Calculated properties

| compound | space group | theory | result | measured |
|---|---|---|---|---|
| 2H-WTe2 | - | r2SCAN meta-GGA | ρ 8.98 g/cm³; signed distance to the hull of all other phases (positive above) 35 meV atom⁻¹; cohesive energy (E_coh) 4.25 eV/atom | WTe2 (Pmn21): density = 9.43 g/cm³ |
| OsP4 | P-1 | r2SCAN+rVV10 | ρ 6.43 g/cm³; cohesive energy (E_coh) 4.81 eV/atom | OsP4 (r (CdP4 type), P21/c): density = 6.78 g/cm³ (298 K, X-ray density) |